Relaxed structures from a DFT study of a free-standing 1.21 nm diameter [110] nanowire of Ru2Al3 (I4/mmm); 37 atoms per repeat

They can include metastable forms, forms that only their symmetry keeps from distorting, and reference structures, such as a clean host or a free molecule. Many lattices were held, and may come from another functional.

A wire (22 Al and 15 Ru atoms), relaxed in PBEsol:
37
Lattice="4.3502 0 0 0 23.8 0 0 -11.9 20.6114" pbc="T F F"
Al 0 5.782 5.628
Al 2.175 8.047 5.647
Al 2.175 3.634 5.682
Al 0 10.108 5.733
Ru 0 3.655 6.839
Ru 2.175 5.864 6.794
Ru 0 7.935 6.847
Ru 2.175 10.079 6.947
Ru 2.175 1.664 7.17
Al 0 5.803 8.332
Al 0 1.566 8.357
Al 2.175 3.784 8.364
Al 2.175 7.966 8.366
Al 0 10.119 8.41
Ru 2.175 1.546 9.821
Ru 2.175 10.132 9.844
Ru 0 3.677 9.882
Ru 2.175 5.837 9.85
Ru 0 7.981 9.862
Al 0 1.365 11.126
Al 2.175 3.652 11.079
Al 0 5.838 11.07
Al 2.175 8.024 11.07
Al 0 10.279 11.136
Al 2.175 1.425 12.585
Al 0 3.638 12.55
Al 2.175 5.841 12.575
Al 0 8.015 12.552
Al 2.175 10.245 12.585
Ru 0 10.107 13.736
Ru 0 1.55 13.752
Ru 2.175 3.675 13.864
Ru 0 5.831 13.872
Ru 2.175 7.988 13.878
Al 0 3.609 15.161
Al 2.175 5.83 15.177
Al 0 8.057 15.166

A wire (22 Al and 15 Ru atoms), relaxed in r2SCAN:
37
Lattice="4.3502 0 0 0 23.8 0 0 -11.9 20.6114" pbc="T F F"
Al 0 5.788 5.633
Al 2.175 8.06 5.65
Al 2.175 3.628 5.687
Al 0 10.102 5.716
Ru 0 3.654 6.831
Ru 2.175 5.862 6.781
Ru 0 7.944 6.844
Ru 2.175 10.103 6.93
Ru 2.175 1.63 7.131
Al 0 5.8 8.329
Al 0 1.592 8.354
Al 2.175 3.755 8.358
Al 2.175 7.98 8.362
Al 0 10.111 8.405
Ru 2.175 1.529 9.83
Ru 2.175 5.834 9.848
Ru 2.175 10.146 9.85
Ru 0 3.676 9.882
Ru 0 7.983 9.862
Al 0 1.378 11.133
Al 2.175 3.652 11.077
Al 0 5.839 11.075
Al 2.175 8.023 11.07
Al 0 10.267 11.142
Al 2.175 1.441 12.584
Al 0 3.635 12.559
Al 2.175 5.84 12.578
Al 0 8.021 12.56
Al 2.175 10.23 12.583
Ru 0 10.125 13.749
Ru 0 1.532 13.762
Ru 2.175 3.672 13.879
Ru 0 5.831 13.884
Ru 2.175 7.99 13.891
Al 0 3.604 15.161
Al 2.175 5.83 15.178
Al 0 8.062 15.166

A wire (22 Al and 15 Ru atoms, net moment 2.2 μB), relaxed in r2SCAN:
37
Lattice="4.3502 0 0 0 23.8 0 0 -11.9 20.6114" pbc="T F F"
Al 0 5.777 5.629
Al 2.175 3.634 5.659
Al 2.175 8.051 5.655
Al 0 10.097 5.719
Ru 0 3.649 6.835
Ru 2.175 5.852 6.786
Ru 0 7.934 6.844
Ru 2.175 10.095 6.931
Ru 2.175 1.611 7.08
Al 0 5.794 8.336
Al 0 1.62 8.368
Al 2.175 3.758 8.364
Al 2.175 7.976 8.365
Al 0 10.111 8.405
Ru 2.175 1.548 9.798
Ru 2.175 10.149 9.848
Ru 0 3.679 9.892
Ru 2.175 5.839 9.852
Ru 0 7.985 9.862
Al 0 1.382 11.142
Al 2.175 3.649 11.088
Al 0 5.841 11.079
Al 2.175 8.025 11.072
Al 0 10.265 11.142
Al 2.175 1.422 12.586
Al 0 3.637 12.561
Al 2.175 5.845 12.582
Al 0 8.022 12.565
Al 2.175 10.229 12.582
Ru 0 10.13 13.748
Ru 0 1.531 13.755
Ru 2.175 3.679 13.878
Ru 0 5.835 13.891
Ru 2.175 7.998 13.896
Al 0 3.604 15.162
Al 2.175 5.83 15.182
Al 0 8.067 15.172
